Computed values

| crystal | symmetry | theory | result |
|---|---|---|---|
| TiCoAs | Pnma, #62 | r2SCAN | absolute value of the nuclear quadrupole coupling constant of cobalt 12.6 MHz; highest nuclear quadrupole resonance frequency of cobalt 2.66 MHz; zz component of the As electric-field-gradient tensor in its principal axis system 3.32 ×10²¹ V/m²; (Vxx − Vyy)/Vzz at the As site 0.23; absolute value of the nuclear quadrupole coupling constant of arsenic 25.0 MHz; highest nuclear quadrupole resonance frequency of arsenic 12.6 MHz |
| CeEuCu4Si4 | P4/mmm, #123 | r2SCAN | absolute value of the nuclear quadrupole coupling constant of copper 6.77 MHz; highest nuclear quadrupole resonance frequency of copper 3.52 MHz |